Calculated properties

- TaYbRa2O6 (Fm-3m): DFT (r2SCAN) effective density of states for holes at T = 300 K 1.2e+20 cm^-3, energy offset ΔE to the next same-spin valence band 0.00 eV, splitting between the highest spin-up and highest spin-down valence states 0.32 eV
- Re3Nb2Hf (P4/mmm): DFT (r2SCAN) EFG tensor eigenvalue V_zz for Hf 0.77 ×10²¹ V/m², electric field gradient asymmetry η at the hafnium nucleus 0.00, Hf NQCC (absolute value) 62.8 MHz, highest nuclear quadrupole resonance frequency of hafnium 13.5 MHz, EFG tensor eigenvalue V_zz for Nb -0.19 ×10²¹ V/m², electric field gradient asymmetry η at the niobium nucleus 0.00
- Mn8WZr3 (P1): DFT (r2SCAN) μ_0M 0.30 T, spin polarisation at the Fermi level -10 %
- Pu3ScK4Te8 (R-3m): r2SCAN+rVV10 m(Pu) 4.97 μB